Calculated properties

HSE03 run on GaAlBAs3 (P3m1), +1% biaxial strain in the (11-20) plane finished: computed min. direct gap = 0.690 eV
optB88-vdW run on GaAl₂As₃ (I4̄m2) finished: computed electronic band gap = 1.07 eV